Crystal & Space group & Case & Theory & Result & expt. \\
\hline
zinc-blende aluminium antimonide & - & +1% strain applied along the [110] axis & PET-MAD-S 1.6 (machine-learned potential) & lowest optical-branch frequency at the BZ center (negative for an imaginary mode) 302.4 cm^-1; isotropic average of the lattice thermal conductivity tensor at 300 K 50.34 W m⁻¹ K⁻¹; directionally averaged lattice thermal conductivity at 300 K without isotope scattering 51.97 W m⁻¹ K⁻¹ & unstrained AlSb (F-43m): thermal conductivity 0.57 W/(cm K) (300 K, lattice part) \\
HfZrPtSe6 & Cm & - & DD-RSH-CAM & computed min. direct gap 1.271 eV & - \\
Ni2PtPd & P4/mmm & - & r2SCAN meta-GGA & density of states within about 0.2 eV of the Fermi energy 1.146 states/eV per atom; average electron speed at the Fermi level 3.231 10⁵ m/s; spin polarization around the Fermi energy -70.01 %; maximum atom-resolved spin moment 0.943 Bohr magnetons & - \\
Fe4Ag5 & I4/mmm & in the unit cell of Fe4Pt5 & v2-sregTM & computed band gap 0.00 eV & - \\